According to DFT-PBEsol, the (010) surface of O5Ta2 (space group No. 59) (19.5-Å-thick slab) has a surface energy γ of 0.77 J/m2.